Simulation summary

Sc3AlO6 [Ia-3] by DFT-HSE06 → calculated VBM–CBM gap 4.80 eV
BaAu2SiSe4 [C2221] by r2SCANh → calculated direct band gap 2.22 eV, calculated band gap with SOC 1.78 eV, density ρ 6.60 g/cm^3, energy relative to competing phases -5 meV/atom